Calculated properties

C₁₈H₁₂N₄O₄ in P1̄, no. 2 by r²SCAN+rVV10 → C–H nearest-neighbor distance 1.08 Å, C–O nearest-neighbor distance 1.17 Å, C–N nearest-neighbor distance 1.21 Å, distance between nearest carbon atoms 1.39 Å
CaCoCmO₄ in I4mm, no. 107 by r²SCAN+U → Co–O nearest-neighbor distance 1.87 Å, minimum Cm–O interatomic distance 2.28 Å, Ca–O nearest-neighbor distance 2.30 Å
BaAuCmSe₃ in Cmcm, no. 63 by r²SCAN+rVV10 → Au–Se nearest-neighbor distance 2.59 Å, minimum Cm–Se interatomic distance 2.92 Å, Ba–Se nearest-neighbor distance 3.23 Å
ZnPtZr in P6̄2m, no. 189 by r²SCAN → Pt–Zn nearest-neighbor distance 2.59 Å, Zr–Pt nearest-neighbor distance 2.81 Å
Na2Ta2SeS3 in P3m1 by r²SCAN → Ta–S nearest-neighbor distance 2.50 Å, Ta–Se nearest-neighbor distance 2.60 Å, Na–S nearest-neighbor distance 2.79 Å
Co₃Mn in P6̄m2, no. 187 by r²SCAN → distance between nearest cobalt atoms 2.44 Å, distance between nearest manganese atoms 2.56 Å
CaRb₆Cl₈ in R3̄, no. 148 by r²SCAN+rVV10 → Ca–Cl nearest-neighbor distance 2.74 Å, Rb–Cl nearest-neighbor distance 3.25 Å
TlPd₃K₂ in R3̄m, no. 166 by r²SCAN → Pd–Tl nearest-neighbor distance 2.80 Å, distance between nearest potassium atoms 3.24 Å